ZrTiPSe2 in P2/m by MACE-MPA-0 (machine-learned potential) (remark: doubtful: it includes the strain energy of another functional's geometry) -> energy of mixing from Ti2PSe2 and Zr2PSe2 in the R-3m structure 14.70 meV/atom